Computed values

r2SCAN meta-GGA gives CoRhMnSi [F$\bar{4}$3m] a density of states within about 0.2 eV of the Fermi level of 0.224 states/eV per atom, a mean Fermi velocity of 7.103 10⁵ m/s, a spin polarisation near the Fermi level of 95.62 % and a largest spin moment on one atom of 3.505 μB.

r2SCAN meta-GGA gives a (100)-oriented surface of RhRu$_{3}$ [Imm2] (4.0 Å thick film) a mean distance to the nearest neighbour of 2.458 Å, a distance between the film's outermost nuclei of 2.818 Å and a shortest distance between two atoms of 2.380 Å.